Calculated properties

## Mo3B2 (P4/mbm), (221) surface
r2SCAN meta-GGA results
specific surface energy: 3.07 J m-2

## chalcopyrite AgGaSe₂, (1 0 1) surface plane
r2SCAN+rVV10 results
specific surface energy: 0.49 J m-2

## cubic ordered Hf₀.₅Zr₀.₅Tc (Fm3̄m, #225), (1 1 0) surface plane
r2SCAN meta-GGA results
specific surface energy: 2.43 J m-2

## tetragonal As1 Ba4 Bi1 O1 (I4mm, #107), (1 0 1) surface plane
r2SCAN+rVV10 results
specific surface energy: 0.59 J m-2

## LiSi (I41/a), (100) surface
r2SCAN meta-GGA results
specific surface energy: 0.67 J m-2

## rhombohedral Co3 Fe1 Ni3 (R3, #146), (31̄2̄1) surface plane
r2SCAN meta-GGA results
specific surface energy: 2.26 J m-2

## Mg2RhSi2 (C2/m), (001) surface
r2SCAN meta-GGA results
specific surface energy: 1.24 J m-2

## hexagonal S3 Sb1 Sc4 (P6₃/mmc, #194), (101̄1) surface plane
r2SCAN+rVV10 results
specific surface energy: 1.15 J m-2

## tetragonal Cu3 Ge1 Se4 (I4̄2m, #121), (1 0 1) surface plane
r2SCAN meta-GGA results
specific surface energy: 0.49 J m-2

## Pd2BiTe (P-6m2), (10-11) surface
RPBE results
specific surface energy: 0.42 J m-2

## InSbSe (Pm), (102) surface
r2SCAN meta-GGA results
remark: may be polar
specific surface energy: 0.23 J m-2

## orthorhombic C2 O1 Zr6 (Pnnm, #58), (0 0 1) surface plane
r2SCAN meta-GGA results
specific surface energy: 1.98 J m-2

## orthorhombic Fe5 Ni3 (Cmmm, #65), (0 0 1) surface plane
RPBE results
specific surface energy: 1.96 J m-2

## orthorhombic Fe4 Tc1 (Fmmm, #69), (1 1 0) surface plane
r2SCAN meta-GGA results
specific surface energy: 2.61 J m-2

## monoclinic Ca2 Ru1 Si2 (C2/m, #12), (2 0 1̄) surface plane
r2SCAN meta-GGA results
specific surface energy: 0.62 J m-2

## tetragonal B1 Ce1 Pt3 (P4mm, #99), (1 1 2) surface plane
r2SCAN meta-GGA results
specific surface energy: 1.42 J m-2

## cubic Al2 Mg3 (P4₁32, #213), (3 1 0) surface plane
r2SCAN meta-GGA results
specific surface energy: 0.83 J m-2

## tetragonal Ag1 Al1 In4 Se8 (P4̄2m, #111), (0 0 1) surface plane
r2SCAN+rVV10 results
remark: may be polar
specific surface energy: 0.42 J m-2

## AgBiOTe (P4/nmm), (102) surface
r2SCAN meta-GGA results
specific surface energy: 0.40 J m-2

## triclinic Al7 N16 Rh1 Ti8 (P1̄, #2), (1 0 0) surface plane
r2SCAN meta-GGA results
specific surface energy: 1.67 J m-2

## orthorhombic Cd2 O4 Pb1 (Pbam, #55), (1 0 1) surface plane
r2SCAN meta-GGA results
specific surface energy: 0.95 J m-2

## trigonal La1 Mn1 O6 Sb1 (P312, #149), (21̄1̄2) surface plane
r2SCAN+U results
specific surface energy: 1.19 J m-2

## CaZnBi2 (I4/mmm), (114) surface
r2SCAN meta-GGA results
specific surface energy: 0.52 J m-2

## Y2PtGe (P21/m), (20-1) surface
r2SCAN meta-GGA results
specific surface energy: 1.26 J m-2